{"compound": "Zr2AuGa2", "space_group": "C2/m", "method": "r2SCAN meta-GGA", "number of electrons in occupied 4p states per Ga atom": 2.5, "occupied Ga 4p band center relative to the Fermi level [eV]": -2.82}
{"compound": "YCdInS4", "space_group": "Imma", "method": "r2SCAN meta-GGA", "number of electrons in occupied 4d states per Y atom": 1.7, "number of electrons in occupied 4d states per Cd atom": 10, "band center ε_4d − E_VBM of occupied Cd states [eV]": -7.51, "number of electrons in occupied 5s states per In atom": 0.9, "band center ε_5s − E_VBM of occupied In states [eV]": -5.72, "number of electrons in occupied 5p states per In atom": 1.5}
{"compound": "K2Np3O8(TeO3)2", "space_group": "P-1", "method": "r²SCAN+U", "number of electrons in occupied 3p states per K atom": 6.0, "band center ε_3p − E_VBM of occupied K states [eV]": -11.43, "number of electrons in occupied 6d states per Np atom": 1.6, "band center ε_6d − E_VBM of occupied Np states [eV]": -3.44, "number of electrons in occupied 5f states per Np atom": 3.6, "band center ε_5f − E_VBM of occupied Np states [eV]": -1.54}
{"compound": "FeRh2Zn", "space_group": "P4/mmm", "method": "r2SCAN meta-GGA", "number of electrons in occupied 3d states per Fe atom": 6.4, "occupied Fe 3d band center relative to the Fermi level [eV]": -3.64, "number of electrons in occupied 4d states per Rh atom": 8.6, "occupied Rh 4d band center relative to the Fermi level [eV]": -2.40, "number of electrons in occupied 3d states per Zn atom": 10, "occupied Zn 3d band center relative to the Fermi level [eV]": -6.88}
{"compound": "CaLa2Pt4Ga3", "space_group": "P-4m2", "method": "r2SCAN meta-GGA", "number of electrons in occupied 5d states per La atom": 2.0, "occupied La 5d band center relative to the Fermi level [eV]": -2.78, "number of electrons in occupied 4f states per La atom": 0.2, "occupied La 4f band center relative to the Fermi level [eV]": -2.24, "number of electrons in occupied 5d states per Pt atom": 9.0, "occupied Pt 5d band center relative to the Fermi level [eV]": -3.51}
{"compound": "Ba3YTe4", "space_group": "P2/c", "method": "r²SCAN+rVV10", "number of electrons in occupied 5p states per Ba atom": 6.0, "occupied Ba 5p band center relative to the Fermi level [eV]": -14.68, "number of electrons in occupied 4d states per Y atom": 2.0, "number of electrons in occupied 5s states per Te atom": 1.8, "occupied Te 5s band center relative to the Fermi level [eV]": -11.86, "number of electrons in occupied 5p states per Te atom": 5.2}
{"compound": "RhPt6In", "space_group": "C2/m", "method": "r2SCAN meta-GGA", "number of electrons in occupied 5p states per In atom": 2.2, "occupied In 5p band center relative to the Fermi level [eV]": -4.65}
{"compound": "Cs2KUF8", "space_group": "I-4m2", "method": "r²SCAN+U", "number of electrons in occupied 5f states per U atom": 2.3, "band center ε_5f − E_VBM of occupied U states [eV]": -2.21, "number of electrons in occupied 2p states per F atom": 5.6, "band center ε_2p − E_VBM of occupied F states [eV]": -3.25}
{"compound": "CoAl2Si2", "space_group": "C2/m", "method": "r2SCAN meta-GGA", "number of electrons in occupied 3d states per Co atom": 8.1, "occupied Co 3d band center relative to the Fermi level [eV]": -2.71, "number of electrons in occupied 3p states per Al atom": 2.0, "occupied Al 3p band center relative to the Fermi level [eV]": -5.50, "number of electrons in occupied 3p states per Si atom": 2.9, "occupied Si 3p band center relative to the Fermi level [eV]": -4.88}
{"compound": "Sc8As3PS3", "space_group": "R-3m", "method": "r2SCAN meta-GGA", "number of electrons in occupied 3p states per P atom": 4.1, "occupied P 3p band center relative to the Fermi level [eV]": -3.53, "number of electrons in occupied 3p states per S atom": 4.8, "occupied S 3p band center relative to the Fermi level [eV]": -5.35}
{"compound": "Ti3VSe8", "space_group": "R-3m", "method": "r²SCAN+rVV10", "number of electrons in occupied 3d states per Ti atom": 2.7, "occupied Ti 3d band center relative to the Fermi level [eV]": -2.88, "number of electrons in occupied 3d states per V atom": 3.7, "occupied V 3d band center relative to the Fermi level [eV]": -2.25, "number of electrons in occupied 4p states per Se atom": 4.4, "occupied Se 4p band center relative to the Fermi level [eV]": -2.91}
{"compound": "Ti5TaC4", "space_group": "C2/m", "method": "r2SCAN meta-GGA", "number of electrons in occupied 3d states per Ti atom": 2.8, "occupied Ti 3d band center relative to the Fermi level [eV]": -2.38, "number of electrons in occupied 5d states per Ta atom": 3.7, "number of electrons in occupied 2p states per C atom": 3.4, "occupied C 2p band center relative to the Fermi level [eV]": -3.76}
{"compound": "Mn2WGe", "space_group": "I4/mmm", "method": "r2SCAN meta-GGA", "number of electrons in occupied 4p states per Ge atom": 3.2, "occupied Ge 4p band center relative to the Fermi level [eV]": -4.67}
{"compound": "MgMnV(PO4)2F2", "space_group": "P1", "method": "r²SCAN+U", "number of electrons in occupied 3d states per Mn atom": 4.8, "band center ε_3d − E_VBM of occupied Mn states [eV]": -4.35, "number of electrons in occupied 3d states per V atom": 3.0, "band center ε_3d − E_VBM of occupied V states [eV]": -2.46, "number of electrons in occupied 3p states per P atom": 1.0, "band center ε_3p − E_VBM of occupied P states [eV]": -6.76}
{"compound": "Ac2O2(CN2)", "space_group": "P-3m1", "method": "r2SCAN meta-GGA", "number of electrons in occupied 2p states per O atom": 4.7, "band center ε_2p − E_VBM of occupied O states [eV]": -1.43, "number of electrons in occupied 2p states per N atom": 3.8, "band center ε_2p − E_VBM of occupied N states [eV]": -2.65}
{"compound": "Y2Ta4Al3C3", "space_group": "C2/c", "method": "r2SCAN meta-GGA", "number of electrons in occupied 4d states per Y atom": 2.1, "occupied Y 4d band center relative to the Fermi level [eV]": -2.75, "number of electrons in occupied 5d states per Ta atom": 3.8, "occupied Ta 5d band center relative to the Fermi level [eV]": -3.20, "number of electrons in occupied 3p states per Al atom": 2.4, "occupied Al 3p band center relative to the Fermi level [eV]": -3.09}
{"compound": "indium oxybromide (InOBr)", "space_group": "Pmmn", "method": "r²SCAN+rVV10", "number of electrons in occupied 4p states per Br atom": 5.3, "band center ε_4p − E_VBM of occupied Br states [eV]": -1.24}
{"compound": "BaCeBr6", "space_group": "Cc", "method": "r²SCAN+rVV10", "number of electrons in occupied 5p states per Ba atom": 6.0, "band center ε_5p − E_VBM of occupied Ba states [eV]": -11.37, "number of electrons in occupied 5d states per Ce atom": 2.0, "number of electrons in occupied 4f states per Ce atom": 1.0, "band center ε_4f − E_VBM of occupied Ce states [eV]": -0.71, "number of electrons in occupied 4p states per Br atom": 5.4}
{"compound": "Rb3AuF8", "space_group": "P63mc", "method": "r2SCAN meta-GGA", "number of electrons in occupied 4p states per Rb atom": 6.0, "band center ε_4p − E_VBM of occupied Rb states [eV]": -8.11, "number of electrons in occupied 5d states per Au atom": 7.9, "band center ε_5d − E_VBM of occupied Au states [eV]": -7.26, "number of electrons in occupied 2p states per F atom": 5.6, "band center ε_2p − E_VBM of occupied F states [eV]": -3.45}
{"compound": "Sc6GeSi2Se3", "space_group": "C2/m", "method": "r2SCAN meta-GGA", "number of electrons in occupied 3p states per Si atom": 3.4, "occupied Si 3p band center relative to the Fermi level [eV]": -1.66, "number of electrons in occupied 4p states per Se atom": 4.8, "occupied Se 4p band center relative to the Fermi level [eV]": -4.16}
{"compound": "Nb2Ir2In", "space_group": "P4/mbm", "method": "r2SCAN meta-GGA", "number of electrons in occupied 5p states per In atom": 2.3, "occupied In 5p band center relative to the Fermi level [eV]": -3.61}
{"compound": "MnUTe3", "space_group": "Cmcm", "method": "r²SCAN+rVV10", "number of electrons in occupied 3d states per Mn atom": 5.4, "occupied Mn 3d band center relative to the Fermi level [eV]": -3.55, "number of electrons in occupied 6d states per U atom": 2.4, "number of electrons in occupied 5f states per U atom": 3.0, "occupied U 5f band center relative to the Fermi level [eV]": -0.71, "number of electrons in occupied 5s states per Te atom": 1.7}
{"compound": "Sc5Se2", "space_group": "C2/c", "method": "r2SCAN meta-GGA", "number of electrons in occupied 3d states per Sc atom": 1.9, "occupied Sc 3d band center relative to the Fermi level [eV]": -1.34, "number of electrons in occupied 4p states per Se atom": 4.7, "occupied Se 4p band center relative to the Fermi level [eV]": -5.22}
{"compound": "BaSrZn2Ga2", "space_group": "P-3m1", "method": "r2SCAN meta-GGA", "number of electrons in occupied 5p states per Ba atom": 6.0, "occupied Ba 5p band center relative to the Fermi level [eV]": -13.69, "number of electrons in occupied 3d states per Zn atom": 10, "occupied Zn 3d band center relative to the Fermi level [eV]": -7.23, "number of electrons in occupied 4s states per Ga atom": 1.6, "occupied Ga 4s band center relative to the Fermi level [eV]": -5.87}
{"compound": "PbCrIO6", "space_group": "P312", "method": "r2SCAN meta-GGA", "number of electrons in occupied 5p states per I atom": 1.5, "band center ε_5p − E_VBM of occupied I states [eV]": -7.31, "number of electrons in occupied 2p states per O atom": 4.9, "band center ε_2p − E_VBM of occupied O states [eV]": -3.71}
{"compound": "AgGa2Al3", "space_group": "C2/m", "method": "r2SCAN meta-GGA", "number of electrons in occupied 3p states per Al atom": 2.0, "occupied Al 3p band center relative to the Fermi level [eV]": -4.68}
{"compound": "Sc2Pt4InSi", "space_group": "Amm2", "method": "r2SCAN meta-GGA", "number of electrons in occupied 5p states per In atom": 2.4, "occupied In 5p band center relative to the Fermi level [eV]": -3.69, "number of electrons in occupied 3p states per Si atom": 2.8, "occupied Si 3p band center relative to the Fermi level [eV]": -4.58}
{"compound": "La3Rh2Ga3", "space_group": "C2/m", "method": "r2SCAN meta-GGA", "number of electrons in occupied 5d states per La atom": 2.1, "occupied La 5d band center relative to the Fermi level [eV]": -2.36, "number of electrons in occupied 4f states per La atom": 0.2, "occupied La 4f band center relative to the Fermi level [eV]": -1.77, "number of electrons in occupied 4d states per Rh atom": 8.3, "occupied Rh 4d band center relative to the Fermi level [eV]": -2.85}
{"compound": "Mn2Rh3Sn", "space_group": "Cmmm", "method": "r2SCAN meta-GGA", "number of electrons in occupied 3d states per Mn atom": 5.5, "occupied Mn 3d band center relative to the Fermi level [eV]": -2.73, "number of electrons in occupied 4d states per Rh atom": 8.5, "occupied Rh 4d band center relative to the Fermi level [eV]": -2.61, "number of electrons in occupied 5s states per Sn atom": 1.3, "occupied Sn 5s band center relative to the Fermi level [eV]": -8.67}
{"compound": "TiVPtZn", "space_group": "F-43m", "method": "r2SCAN meta-GGA", "number of electrons in occupied 3d states per Zn atom": 9.9, "occupied Zn 3d band center relative to the Fermi level [eV]": -7.73}
{"compound": "Cu2NiF6", "space_group": "C2/c", "method": "r²SCAN+U", "number of electrons in occupied 3d states per Cu atom": 9.1, "band center ε_3d − E_VBM of occupied Cu states [eV]": -2.81, "number of electrons in occupied 3d states per Ni atom": 8.1, "band center ε_3d − E_VBM of occupied Ni states [eV]": -1.49, "number of electrons in occupied 2p states per F atom": 5.7, "band center ε_2p − E_VBM of occupied F states [eV]": -2.91}
{"compound": "C7H12N6", "space_group": "P-1", "method": "r²SCAN+rVV10", "number of electrons in occupied 2p states per C atom": 2.7, "band center ε_2p − E_VBM of occupied C states [eV]": -5.79, "number of electrons in occupied 1s states per H atom": 0.6, "band center ε_1s − E_VBM of occupied H states [eV]": -6.33, "number of electrons in occupied 2p states per N atom": 3.7, "band center ε_2p − E_VBM of occupied N states [eV]": -4.96}